DFT results

We ran r²SCAN+U on BiCuF6 (bismuth copper fluoride) (R-3) and found that its magnitude of m_s(Cu) with SOC is 1.19 μ_B.
When Ba2Rh3PtSn4 (P-4m2) is calculated with r²SCAN, the ε′(633 nm) is -5.4 and the imaginary permittivity ε″ at 633 nm is 12.